Simulation summary

MnFeAl2 in P4/mmm, -1% biaxial strain in the (100) plane | HSE06 hybrid DFT | lowest q = 0 optical phonon frequency ν_opt (minus sign if imaginary) 137.4 cm-1
Hf2AlC MAX phase | HSE03 | lowest q = 0 optical phonon frequency ν_opt (minus sign if imaginary) 54.33 cm-1
silver tantalum chloride (AgTaCl6) in R-3, under 1 GPa pressure | HSE06 hybrid DFT | lowest q = 0 optical phonon frequency ν_opt (minus sign if imaginary) 40.18 cm-1
ordered Zn0.5Cd0.5HOF in Pm | r2SCAN meta-GGA | lowest q = 0 optical phonon frequency ν_opt (minus sign if imaginary) 75.36 cm-1 | average high-frequency dielectric constant 2.884 | directionally averaged long-wavelength refractive index 1.698
rubidium sodium zinc oxide (RbNaZnO2) in C2/c | HSE06 hybrid DFT | lowest q = 0 optical phonon frequency ν_opt (minus sign if imaginary) 56.04 cm-1
ordered ZnS0.25Se0.25Te0.5 in P3m1 | Stillinger-Weber (force field) | lowest q = 0 optical phonon frequency ν_opt (minus sign if imaginary) 49.29 cm-1
GaAsSSe3 in P1 | optB88-vdW | lowest q = 0 optical phonon frequency ν_opt (minus sign if imaginary) 37.78 cm-1
Ag2NiGeS4 in I-4 | PET-OMat-S (machine-learned potential) | lowest q = 0 optical phonon frequency ν_opt (minus sign if imaginary) 41.74 cm-1